Calculations on wurtzite GaN alloyed with Be and Zr at 8.33% and 8.33% of the cation sites, respectively (stress-free, one quasi-random Ga40Be4Zr4N48 cell, uniform polarization reversal through the layered hexagonal structure) with HSE06 on r²SCAN+rVV10 geometries yield a calculated band gap (at the transition state) of 2.66 eV.

With transition-state theory with Eckart tunneling on ωB97M-V//ωB97X-D3(BJ), we obtain for the protonolysis reaction TaF₅(g) + HBr(g) → TaBrF₄(g) + HF(g) (remark: this method missed its lab check on rates) a log10 of the reaction probability per collision (100 °C, high-pressure limit) of -7.0, a log10 of the reaction probability per collision (200 °C, high-pressure limit) of -6.3, a log10 of the reaction probability per collision (300 °C, high-pressure limit) of -5.8 and a log10 of the reaction probability per collision (400 °C, high-pressure limit) of -5.5.

Calculations on Ptᵢ in luzonite-type Ga₀.₇₅Al₀.₂₅As (an ordered alloy) with HSE06 (remark: a lower state may be missing; this method missed its lab check on levels) yield an emission width at 300 K (electron capture at charge +1) of 0.24 eV.

With ωB97M-V//ωB97X-D3(BJ), we obtain for gaseous Co(EtCp)(HCOO) (remark: a ground state's spin is unsure) an energy of the doublet relative to the quartet of 33.1 kJ/mol.

Calculations on gaseous AlH2(CF3) (name: dihydrido(trifluoromethyl)aluminium) with binary-encounter-Bethe (BEB) theory on G0W0 levels//ωB97X-D3(BJ) (remark: not checked against measurements) yield a total electron-impact ionization cross section at 12 eV of 0.0152 Å², a total electron-impact ionization cross section at 15 eV of 0.525 Å², a total electron-impact ionization cross section at 20 eV of 2.07 Å², a total electron-impact ionization cross section at 30 eV of 4.84 Å², a total electron-impact ionization cross section at 50 eV of 7.43 Å² and a total electron-impact ionization cross section at 70 eV of 8.32 Å².

With r²SCAN on r²SCAN+rVV10 geometries, we obtain for a surface Si atom (bonded to 3 Co and 3 Si, and to Cl and Mo of the adsorbate; 0.2 Å below the adsorbate-free surface's top heavy atom) beside intact adsorbed MoCl5 on clean CoSi₂(111) surface with Si–Co–Si trilayer termination (coverage 0.91 per nm²) (remark: at best metastable, as a reacted form is lower) a Bader charge of Si (ground state) of 0.68 e and a Bader charge of Si (with the core hole, counting its charge) of -0.37 e.

Calculations on CH₃F adsorbed on Al/Cu-terminated η2-CuAl(001) (axes b < c < a) with rev-vdW-DF2 yield a zero-point energy change on adsorption of 0.03 eV, a net Bader charge on the adsorbate of -0.10 e, a work function change on adsorption (one adsorbate per 1.23 nm²) of -0.61 eV and a highest harmonic wavenumber of the adsorbate of 3087 cm-1.

With transition-state theory with Eckart tunneling on r²SCAN-D4//ωB97X-D3(BJ), we obtain for gas-phase SiH₃N(CH₃)₂ + CH₃CH₂OH ⟶ SiH₂(N(CH₃)₂)(OCH₂CH₃) + H₂ (remark: the same calculation in ωB97M-V missed its lab check on rates) a log10 of the rate constant in cm³ molecule⁻¹ s⁻¹ (100 °C, high-pressure limit) of -28.3, a log10 of the rate constant in cm³ molecule⁻¹ s⁻¹ (200 °C, high-pressure limit) of -25.6, a log10 of the rate constant in cm³ molecule⁻¹ s⁻¹ (300 °C, high-pressure limit) of -23.9 and a log10 of the rate constant in cm³ molecule⁻¹ s⁻¹ (400 °C, high-pressure limit) of -22.6.

With HSE06 ΔSCF on r²SCAN+rVV10 geometries, we obtain for a surface Al atom (bonded to 3 O, and to O of the adsorbate; 0.3 Å above the adsorbate-free surface's top heavy atom) beside intact adsorbed WOCl4 on clean α-Al₂O₃(0001) surface (coverage 0.73 per nm²) (remark: its lab check passed, but had no case like this; partly dissociated, with a bond stretched by over 18%; at best metastable, as a reacted form is lower; a bond of the surface opens) a core-level Al 2p3/2 binding-energy shift (relative to the substrate's own line) of 0.16 eV.

With r²SCAN, we obtain for Si diffusion along the Σ17 (530)[001] symmetric tilt grain boundary in bcc Mo (remark: this method missed its lab check) an energy of the substitutional Si above the most stable state of Si there of 0.00 eV, an energy of the pair of substitutional Si and a vacancy on Mo sites above the most stable state of Si there of 1.01 eV and an energy of the Si interstitial or interstitialcy above the most stable state of Si there of 0.21 eV.

Calculations on Beᵢ in tetragonal IrO₂ (iridium oxide) (space group P4₂/mnm, no. 136) with PBEsol on r²SCAN geometries (remark: not checked against measurements) yield a solution energy (against bulk Be) of -1.54 eV.

Calculations on a Hf monomer on bare AlN(101̄0) with transition-state theory on rev-vdW-DF2 with r²SCAN+rVV10's prefactor (remark: the same calculation in r2SCAN+rVV10 missed its lab check on barriers; the adatom is metastable, as it's lower once it enters or rearranges the surface) yield a rate per path of hopping in the easiest direction (25 °C) of 3.3e-06 s⁻¹, a rate per path of hopping in the easiest direction (100 °C) of 0.016 s⁻¹, a rate per path of hopping in the easiest direction (250 °C) of 250 s⁻¹ and a rate per path of hopping in the easiest direction (400 °C) of 53000 s⁻¹.